Calculated properties

a-HfO$_2$ with F coverage of 6.7 nm⁻², surface Hf atom (bonded to 3 O, 3 F and H, and to C and Zn of the adsorbate; 2.6 Å below the adsorbate-free surface's top heavy atom) beside intact adsorbed ZnEt2, areal coverage of 0.84 per square nanometer by HSE06 ΔSCF on r²SCAN+rVV10 geometries (remark: its lab check passed, but had no case like this; one small patch, and a learned potential made the glass; the surface is metastable, as it has a lower form; a bond of the surface opens; less sure for a transition metal in a compound) => core-level Hf 4f7/2 binding-energy shift (relative to the substrate's own line) 0.60 eV